First-principles data

1. BiInSb2Te6 in C2, C2 order with 54% unlike pairs: r²SCAN (remark: doubtful: it includes the strain energy of another functional's geometry) energy relative to the Imm2 order with 67% unlike pairs -0.605 meV/atom